Compound; Case; Theory; Remark; Combined formation (lowest) and long-range migration energy, E_f + Eb, in the +1 charge state [eV]
hydrogen interstitial (H_i) in a-In-Sn-Zn-O with In:Sn:Zn = 1:1:1; model 3 (150 atoms/cell), Fermi level at EC, reservoir ½H2; HISS; "a learned potential made the glass; the activation energy is too high, to judge by measurements on In-Ga-Zn oxides"; 0.23
interstitial H in amorphous In-Zn oxide (In:Zn = 2:1); 168-atom sample no. 8, Fermi level at the conduction band minimum, against ½H2; HISS; "a learned potential made the glass; the activation energy is too high, to judge by measurements; corrected for the glass's own relaxation"; 0.18
hydrogen interstitial (H_i) in a-In-Sn-Zn-O with In:Sn:Zn = 4:1:1; model 2 (150 atoms/cell), Fermi level at EC, reservoir ½H2; DD-PBE0; "a learned potential made the glass; the activation energy is too high, to judge by measurements on In-Ga-Zn oxides"; -0.12